Calculated properties

According to r²SCAN with spin–orbit coupling, C$_{30}$H$_{28}$N$_2$NiS$_4$ in P$\bar{1}$, triclinic has a valence spin splitting of 0.00 meV, a valence spin splitting coefficient α of 0.00 eV Å, a conduction spin splitting of 0.00 meV and a conduction spin splitting coefficient α of 0.00 eV Å.